Calculated properties

crystal  symmetry  method  elastic constant C33 [GPa]  elastic constant C44 [GPa]  VRH Poisson's ratio  longitudinal wave velocity of the polycrystalline aggregate [km s⁻¹]  transverse sound velocity v_t of the polycrystalline aggregate [km s⁻¹]  θ_D^el [K]
Be1 C1 N2  I-42d  r2SCAN meta-GGA  433.5  46.58  0.290  9.251  5.035  791.4
SrIn2S4  I422  HSE06 hybrid DFT  109.0  14.26  0.259  3.695  2.108  234.4